Simulation summary

[r2SCAN+rVV10//rev-vdW-DF2] the reaction HfH(NH)F* → Hf(NH)F* + H* on Hf/N-terminated HfN(100) (remark: the same calculation in rev-vdW-DF2 missed its lab check): energy barrier for the surface reaction from the adsorbed initial state = 0.76 eV
[r2SCAN+rVV10] GeSe in the amorphous state, one He atom, lowest-energy interstitial site of one cell, centre 3.56 Å from the nearest pristine host atom, shortest contact with the host He···Se 3.56 Å, static configuration (remark: a learned potential made the glass): Bader topological charge of He = -0.02 e, largest shift in position of a host atom = 0.01 angstrom, glass strain energy = 0.00 eV